cubic PtNiSi (F$\bar{4}$3m), at a pressure of 2.5 GPa; GGA-PBEsol (remark: without LO-TO splitting); ω$_{max}$(Γ): 287 cm^-1
Al2SeS (R3m); DFT-LDA (remark: without LO-TO splitting); ω$_{max}$(Γ): 474 cm^-1
tetragonal InGaN$_{2}$ (P$\bar{4}$m2); PET-OMAD-S (machine-learned potential) (remark: without LO-TO splitting); ω$_{max}$(Γ): 607 cm^-1
tetragonal CaSe$_{2}$ (I4/mmm); PBE+D3(BJ) (remark: without LO-TO splitting); ω$_{max}$(Γ): 249 cm^-1